{"compound": "monocation [Zn(C7H6N2)(OH)(H2O)2]⁺ in water solution", "system": "tetrahedral, singlet, ligand bound by 1 ring N, protonated at ring N; ligand, in any protonation state: benzimidazole", "method": "ωB97M-V/SMD//B3LYP-D4 with no outer waters", "Wiberg bond order from Zn to the ligand's ring N": 0.20, "Wiberg bond order from Zn to hydroxide": 0.27, "Wiberg bond order from Zn to water": 0.11}